First-principles data

crystal & space group & case & functional & remark & E_f [eV] \\
\hline
tetragonal ZrSnTe & P4/nmm, No. 129 & neutral tellurium-on-zirconium antisite defect (TeZr), supercell size: 24 atoms, reference: pure elements & SevenNet-0 (machine-learned potential) & - & 3.05 \\
trigonal ordered GaTe0.75S0.25 & P3m1, No. 156 & neutral gallium-site vacancy (VGa) (site 1 of 4), (0001) biaxial strain ε = -2%, 32-atom cell, relative to the pure elements & PBE+D3(BJ) & - & 1.66 \\
3C-SiC & - & neutral hydrogen at an interstitial site (H_i), 32-atom supercell, C-rich conditions & MACE-MPA-0 (machine-learned potential) & - & 1.83 \\
triclinic PtPdSe2S2 & P-1, No. 2 & neutral selenium-on-platinum antisite defect (SePt) (site 2 of 2), supercell size: 24 atoms, reference: pure elements & PBEsol & doubtful: it includes the strain energy of another functional's geometry & 1.41 \\
W3GeSi5 & Cm & neutral W vacancy (next to 10 Si), 27-atom cell, from the pure elements & PBE & - & 3.04 \\
Pt5TlSi & P4/mmm & neutral Pt interstitial, under +2.25% of biaxial strain in the (001) plane (on the ordered crystal's own axes), 28-atom cell, from the pure elements & PBEsol & - & 1.22 \\
IrCoSi4 & R-3m & neutral Si-on-Co antisite, 24-atom cell, from the pure elements & PBEsol & - & 2.55 \\
WMo3Se8 & P-6m2 & neutral Mo vacancy (site 2 of 2), 36-atom cell, from the pure elements & LDA & doubtful: it includes the strain energy of another functional's geometry & 5.35 \\
trigonal CdHg2Se3 & P3m1, No. 156 & neutral mercury-site vacancy (VHg) (site 1 of 2), supercell size: 24 atoms, reference: pure elements & r2SCAN & - & 2.26 \\
PbSiGe2 & P-4m2 & neutral F interstitial, 32-atom cell, from the pure elements & PBE & doubtful: it includes the strain energy of another functional's geometry & -1.92 \\
rhombohedral SrAg4AsSb & R3m, No. 160 & neutral strontium-site vacancy (VSr), supercell size: 28 atoms, reference: pure elements & MACE-MPA-0 (machine-learned potential) & - & 3.01 \\
monoclinic Li2CdSiO4 & C2/m, No. 12 & neutral oxygen-site vacancy (VO) (5-fold site), -2.4% biaxial strain in the (001) plane of the ordered structure, 24-atom supercell, referenced to the pure elements & PBEsol & - & 5.28 \\